DFT results

- Hf2Ti2NbN5 (#8): MACE-MPA-0 (machine-learned potential) bulk modulus 261 GPa
- Cu3In3Sb2 (#25): TPSS theoretical bandgap 0.00 eV
- LiLaTiO4 (P4/nmm), -2.25% biaxial strain in the (001) plane, other dimensions held: PET-OMAD-S (machine-learned potential) (remark: doubtful: it relaxed to a cell whose proportions differ from the given one's by over 8%) strain-induced change in total energy 11.26 meV/atom, mean biaxial stress (tension positive) -7.884 GPa
- CoVSe4 (#65): DFT-LDA distance from selenium to the furthest atom in its first coordination sphere 2.401 angstrom
- PtNi3Ti2Si2 (#6), +1.2% [001] uniaxial strain: DFT (PBE) distance from platinum to the furthest atom in its first coordination sphere 2.934 angstrom, avg. transverse strain εT -0.441 %
- Mn2FePtNi12 (#47), under biaxial strain of -2% in the (010) plane: DFT (PBEsol) (remark: doubtful) electronic density of states near the Fermi level (within about 0.4 eV) 1.141 states/eV per atom, strain-induced change in total energy 7.914 meV/atom
- GeSb2SeTe3, 2D sheet: PET-MAD-S 1.6 (machine-learned potential) formation enthalpy -0.13 eV per atom
- ordered Ge0.2Si0.8C (#156), keeping the SnSi4C5 lattice: PET-OMAD-S (machine-learned potential) (remark: without LO-TO splitting) highest Γ-point phonon frequency 824 cm-1
- ordered Sn0.25Si0.25Ge0.5 (#115), +1.2% [001] uniaxial strain: GFN1-xTB (tight binding) lowest q = 0 optical phonon frequency ν_opt (minus sign if imaginary) 28.36 cm-1
- CO2 (#152): vdW-DF-cx (remark: doubtful: it includes the strain energy of another functional's geometry) energy per atom referenced to the P6222 structure -179.4 meV/atom
- ordered W0.75Mo0.25S1.5Se0.5 (#44), under biaxial strain of +1% in the (010) plane: DFT-LDA theoretical smallest direct gap 1.225 eV
- ordered PtPdGe0.5Si0.5 (#8): DFT (PBE) (remark: doubtful: it includes the strain energy of another functional's geometry) formation enthalpy -0.55 eV per atom